First-principles data

CdPb₅SeTe₅ (space group P3m1, No. 156) / r²SCAN / direction-averaged hole mass m_h (harmonic mean): 0.207 mₑ
ZrBaO₃ (space group I4/mcm, No. 140), sheared by +6.75% between the [100] and [001] axes / AM05 (remark: doubtful) / direction-averaged hole mass m_h (harmonic mean): 1.500 mₑ